Computed values

When Co(CH3C(O)CC(CH3)O)(acac)2 adsorbed on Co/Si-terminated CoSi2(110) (acac: acetylacetonate) is calculated with rev-vdW-DF2 (remark: some starts fell apart, so it may be short-lived), the max. C-C bond length (adsorbate) is 1.52 Å, the max. Co-O bond length (adsorbate) is 2.21 Å and the max. C-O bond length (adsorbate) is 1.44 Å.
We ran rev-vdW-DF2 on Ni(dmap)2 adsorbed on Al/Ni-terminated NiAl(110) precovered with 4.9 C2H5 per nm² (1.64 nm² cell, dmap: 1-dimethylamino-2-propoxide) and found that its max. C-C bond length (adsorbate) is 1.53 Å, its Ni-O bond length of the adsorbed species is 1.83 Å, its C-O bond length of the adsorbed species is 1.41 Å, its Ni-N bond length of the adsorbed species is 1.94 Å and its max. C-N bond length (adsorbate) is 1.50 Å.
When Ru(Me-amd)2(CO)2 adsorbed on Ru(10-15) precovered with 11.8 H per nm² (1.69 nm² cell, Me-amd: N,N'-dimethylacetamidinate) is calculated with rev-vdW-DF2 (remark: an adsorbed state may be short-lived), the max. C-C bond length (adsorbate) is 1.51 Å, the max. Ru-C bond length (adsorbate) is 2.02 Å and the max. C-O bond length (adsorbate) is 1.28 Å.
When Rh(hfac)(CO)2 adsorbed on Rh(211) precovered with 11.2 B per nm² (1.78 nm² cell, hfac: hexafluoroacetylacetonate) is calculated with rev-vdW-DF2, the max. C-C bond length (adsorbate) is 1.54 Å and the max. C-F bond length (adsorbate) is 1.37 Å.